Q: What does DFT-r2SCAN give for PdRhFe in I4mm, #107?
A: The free-carrier plasma frequency is 5.90 eV, the RMS Fermi velocity is 5.76 ×10⁵ m/s, the ρ·λ is 9.23 ×10⁻¹⁶ Ω m², the minimum plasma frequency is 4.88 eV, the ωp,max is 6.35 eV and the resistivity × MFP along the best axis is 7.60 ×10⁻¹⁶ Ω m².

Q: What does DFT-r2SCAN give for PdHfSi in P-62m, #189?
A: The free-carrier plasma frequency is 1.52 eV, the RMS Fermi velocity is 1.82 ×10⁵ m/s, the ρ·λ is 48.4 ×10⁻¹⁶ Ω m², the minimum plasma frequency is 1.27 eV, the ωp,max is 1.93 eV and the resistivity × MFP along the best axis is 34.3 ×10⁻¹⁶ Ω m².

Task: estimate the DFT-r2SCAN result for RhVTi2 in P4/mmm, #123.
Answer: free-carrier plasma frequency 3.10 eV, RMS Fermi velocity 2.77 ×10⁵ m/s, ρ·λ 15.5 ×10⁻¹⁶ Ω m², minimum plasma frequency 2.96 eV, ωp,max 3.17 eV and resistivity × MFP along the best axis 15.0 ×10⁻¹⁶ Ω m²

Task: estimate the DFT-r2SCAN result for AgBi2PdO6 in R3.
Answer: free-carrier plasma frequency 0.62 eV, RMS Fermi velocity 1.12 ×10⁵ m/s, ρ·λ 155 ×10⁻¹⁶ Ω m², minimum plasma frequency 0.60 eV, ωp,max 0.62 eV and resistivity × MFP along the best axis 148 ×10⁻¹⁶ Ω m²

Task: estimate the DFT-r2SCAN result for CuAcLaS4 in P21/m, #11.
Answer: free-carrier plasma frequency 2.84 eV, RMS Fermi velocity 8.75 ×10⁵ m/s, ρ·λ 53.3 ×10⁻¹⁶ Ω m², minimum plasma frequency 0.07 eV, ωp,max 4.91 eV and resistivity × MFP along the best axis 17.8 ×10⁻¹⁶ Ω m²

Q: What does DFT-r2SCAN give for In6Cu6La in Immm, #71?
A: The free-carrier plasma frequency is 5.02 eV, the RMS Fermi velocity is 8.54 ×10⁵ m/s, the ρ·λ is 17.4 ×10⁻¹⁶ Ω m², the minimum plasma frequency is 4.53 eV, the ωp,max is 5.77 eV and the resistivity × MFP along the best axis is 13.1 ×10⁻¹⁶ Ω m².

Task: estimate the DFT-r2SCAN result for GaCaBaGe in Amm2, #38.
Answer: free-carrier plasma frequency 2.16 eV, RMS Fermi velocity 4.04 ×10⁵ m/s, ρ·λ 43.7 ×10⁻¹⁶ Ω m², minimum plasma frequency 0.72 eV, ωp,max 3.27 eV and resistivity × MFP along the best axis 19.3 ×10⁻¹⁶ Ω m²

Q: What does DFT-r2SCAN give for Mg4LaSr in F-43m, #216?
A: The free-carrier plasma frequency is 2.95 eV, the RMS Fermi velocity is 4.01 ×10⁵ m/s and the ρ·λ is 23.6 ×10⁻¹⁶ Ω m².

Task: estimate the DFT-r2SCAN result for ordered Ba0.5Ca0.5Au in P4/mmm, #123.
Answer: free-carrier plasma frequency 4.74 eV, RMS Fermi velocity 6.03 ×10⁵ m/s, ρ·λ 14.1 ×10⁻¹⁶ Ω m², minimum plasma frequency 4.69 eV, ωp,max 4.83 eV and resistivity × MFP along the best axis 14.0 ×10⁻¹⁶ Ω m²

Task: estimate the DFT-r2SCAN result for CuRh5Fe2 in I4/mmm, #139.
Answer: free-carrier plasma frequency 5.34 eV, RMS Fermi velocity 4.82 ×10⁵ m/s, ρ·λ 8.98 ×10⁻¹⁶ Ω m², minimum plasma frequency 5.04 eV, ωp,max 5.49 eV and resistivity × MFP along the best axis 8.55 ×10⁻¹⁶ Ω m²

Task: estimate the DFT-r2SCAN result for Al3Pt12Mo in P4/mmm, #123.
Answer: free-carrier plasma frequency 3.03 eV, RMS Fermi velocity 3.12 ×10⁵ m/s, ρ·λ 18.5 ×10⁻¹⁶ Ω m², minimum plasma frequency 2.14 eV, ωp,max 3.39 eV and resistivity × MFP along the best axis 15.1 ×10⁻¹⁶ Ω m²

Task: estimate the DFT-r2SCAN result for Cr3SiB4 in Pmmm, #47.
Answer: free-carrier plasma frequency 2.53 eV, RMS Fermi velocity 2.59 ×10⁵ m/s, ρ·λ 21.1 ×10⁻¹⁶ Ω m², minimum plasma frequency 1.90 eV, ωp,max 3.15 eV and resistivity × MFP along the best axis 14.1 ×10⁻¹⁶ Ω m²

Q: What does DFT-r2SCAN give for Zn9ZrMg2 in R-3m, #166?
A: The free-carrier plasma frequency is 3.42 eV, the RMS Fermi velocity is 4.18 ×10⁵ m/s, the ρ·λ is 19.6 ×10⁻¹⁶ Ω m², the minimum plasma frequency is 2.93 eV, the ωp,max is 3.64 eV and the resistivity × MFP along the best axis is 17.0 ×10⁻¹⁶ Ω m².

Q: What does DFT-r2SCAN give for Al2Mg in P63/mmc, #194?
A: The free-carrier plasma frequency is 6.80 eV, the RMS Fermi velocity is 9.88 ×10⁵ m/s, the ρ·λ is 11.0 ×10⁻¹⁶ Ω m², the minimum plasma frequency is 6.79 eV, the ωp,max is 6.80 eV and the resistivity × MFP along the best axis is 10.8 ×10⁻¹⁶ Ω m².

Q: What does DFT-r2SCAN give for Ga3CuZr3 in C2/m, #12?
A: The free-carrier plasma frequency is 2.47 eV, the RMS Fermi velocity is 2.90 ×10⁵ m/s, the ρ·λ is 25.9 ×10⁻¹⁶ Ω m², the minimum plasma frequency is 2.28 eV, the ωp,max is 2.69 eV and the resistivity × MFP along the best axis is 21.9 ×10⁻¹⁶ Ω m².

Task: estimate the DFT-r2SCAN result for TaNb5W4 in P4/mmm.
Answer: free-carrier plasma frequency 7.04 eV, RMS Fermi velocity 6.18 ×10⁵ m/s, ρ·λ 6.84 ×10⁻¹⁶ Ω m², minimum plasma frequency 5.85 eV, ωp,max 7.56 eV and resistivity × MFP along the best axis 5.89 ×10⁻¹⁶ Ω m²

Task: estimate the DFT-r2SCAN result for ZnCa2Ge3 in P63/mmc, #194.
Answer: free-carrier plasma frequency 1.47 eV, RMS Fermi velocity 4.04 ×10⁵ m/s, ρ·λ 99.2 ×10⁻¹⁶ Ω m², minimum plasma frequency 1.07 eV, ωp,max 1.63 eV and resistivity × MFP along the best axis 81.6 ×10⁻¹⁶ Ω m²

Q: What does DFT-r2SCAN give for CuLaSi in I41md, #109?
A: The free-carrier plasma frequency is 2.06 eV, the RMS Fermi velocity is 2.14 ×10⁵ m/s, the ρ·λ is 28.4 ×10⁻¹⁶ Ω m², the minimum plasma frequency is 1.92 eV, the ωp,max is 2.32 eV and the resistivity × MFP along the best axis is 26.6 ×10⁻¹⁶ Ω m².

Task: estimate the r2SCAN+rVV10 result for CaAgSn2Se4 in P2/m.
Answer: free-carrier plasma frequency 2.69 eV, RMS Fermi velocity 5.50 ×10⁵ m/s, ρ·λ 40.1 ×10⁻¹⁶ Ω m², minimum plasma frequency 2.42 eV, ωp,max 2.92 eV and resistivity × MFP along the best axis 37.7 ×10⁻¹⁶ Ω m²

Q: What does DFT-r2SCAN give for Cu4Ca3 in Cmcm, #63?
A: The free-carrier plasma frequency is 3.72 eV, the RMS Fermi velocity is 4.56 ×10⁵ m/s, the ρ·λ is 17.6 ×10⁻¹⁶ Ω m², the minimum plasma frequency is 2.79 eV, the ωp,max is 4.26 eV and the resistivity × MFP along the best axis is 14.2 ×10⁻¹⁶ Ω m².

Task: estimate the DFT-r2SCAN result for BePt2Fe in P4/mmm, #123.
Answer: free-carrier plasma frequency 6.83 eV, RMS Fermi velocity 8.17 ×10⁵ m/s, ρ·λ 9.59 ×10⁻¹⁶ Ω m², minimum plasma frequency 6.61 eV, ωp,max 7.26 eV and resistivity × MFP along the best axis 9.53 ×10⁻¹⁶ Ω m²

Q: What does DFT-r2SCAN give for Y3Ni8Ir in R-3m?
A: The free-carrier plasma frequency is 2.78 eV, the RMS Fermi velocity is 2.37 ×10⁵ m/s, the ρ·λ is 16.4 ×10⁻¹⁶ Ω m², the minimum plasma frequency is 2.56 eV, the ωp,max is 2.88 eV and the resistivity × MFP along the best axis is 15.6 ×10⁻¹⁶ Ω m².

Q: What does DFT-r2SCAN give for CdAu5Li2 in I4/mmm, #139?
A: The free-carrier plasma frequency is 7.68 eV, the RMS Fermi velocity is 11.5 ×10⁵ m/s, the ρ·λ is 10.0 ×10⁻¹⁶ Ω m², the minimum plasma frequency is 7.57 eV, the ωp,max is 7.74 eV and the resistivity × MFP along the best axis is 9.78 ×10⁻¹⁶ Ω m².

Q: What does DFT-r2SCAN give for YOsGeSi in P21/m?
A: The free-carrier plasma frequency is 3.62 eV, the RMS Fermi velocity is 5.43 ×10⁵ m/s, the ρ·λ is 23.0 ×10⁻¹⁶ Ω m², the minimum plasma frequency is 2.51 eV, the ωp,max is 4.17 eV and the resistivity × MFP along the best axis is 18.4 ×10⁻¹⁶ Ω m².

Q: What does DFT-r2SCAN give for Ga2Ni4Y2La in C2/m, #12?
A: The free-carrier plasma frequency is 3.20 eV, the RMS Fermi velocity is 3.24 ×10⁵ m/s, the ρ·λ is 17.6 ×10⁻¹⁶ Ω m², the minimum plasma frequency is 2.37 eV, the ωp,max is 4.08 eV and the resistivity × MFP along the best axis is 12.4 ×10⁻¹⁶ Ω m².

Task: estimate the DFT-r2SCAN result for Sn4Ga in C2/m, #12.
Answer: free-carrier plasma frequency 7.11 eV, RMS Fermi velocity 10.2 ×10⁵ m/s, ρ·λ 10.5 ×10⁻¹⁶ Ω m², minimum plasma frequency 6.26 eV, ωp,max 7.71 eV and resistivity × MFP along the best axis 9.05 ×10⁻¹⁶ Ω m²

Q: What does DFT-r2SCAN give for Sc2SbS in R-3m, #166?
A: The free-carrier plasma frequency is 3.87 eV, the RMS Fermi velocity is 5.08 ×10⁵ m/s, the ρ·λ is 17.2 ×10⁻¹⁶ Ω m², the minimum plasma frequency is 3.04 eV, the ωp,max is 4.23 eV and the resistivity × MFP along the best axis is 14.6 ×10⁻¹⁶ Ω m².

Q: What does DFT-r2SCAN give for Al9Rh2Sc3 in Immm, #71?
A: The free-carrier plasma frequency is 3.03 eV, the RMS Fermi velocity is 4.91 ×10⁵ m/s, the ρ·λ is 28.1 ×10⁻¹⁶ Ω m², the minimum plasma frequency is 2.67 eV, the ωp,max is 3.37 eV and the resistivity × MFP along the best axis is 25.7 ×10⁻¹⁶ Ω m².

Q: What does DFT-r2SCAN give for AlPt9V2 in P4/mmm, #123?
A: The free-carrier plasma frequency is 3.54 eV, the RMS Fermi velocity is 3.62 ×10⁵ m/s, the ρ·λ is 15.6 ×10⁻¹⁶ Ω m², the minimum plasma frequency is 2.43 eV, the ωp,max is 3.98 eV and the resistivity × MFP along the best axis is 12.6 ×10⁻¹⁶ Ω m².

Task: estimate the DFT-r2SCAN result for SnTiHf in P63/mmc, #194.
Answer: free-carrier plasma frequency 1.27 eV, RMS Fermi velocity 2.90 ×10⁵ m/s, ρ·λ 97.4 ×10⁻¹⁶ Ω m², minimum plasma frequency 1.00 eV, ωp,max 1.70 eV and resistivity × MFP along the best axis 58.4 ×10⁻¹⁶ Ω m²

Task: estimate the DFT-r2SCAN result for RhPdCoS4 in Imma, #74.
Answer: free-carrier plasma frequency 2.43 eV, RMS Fermi velocity 2.82 ×10⁵ m/s, ρ·λ 26.1 ×10⁻¹⁶ Ω m², minimum plasma frequency 2.01 eV, ωp,max 2.97 eV and resistivity × MFP along the best axis 17.8 ×10⁻¹⁶ Ω m²

Task: estimate the DFT-r2SCAN result for Pd4TiHf2As4 in Pm, #6.
Answer: free-carrier plasma frequency 0.96 eV, RMS Fermi velocity 2.28 ×10⁵ m/s, ρ·λ 135 ×10⁻¹⁶ Ω m², minimum plasma frequency 0.73 eV, ωp,max 1.07 eV and resistivity × MFP along the best axis 95.5 ×10⁻¹⁶ Ω m²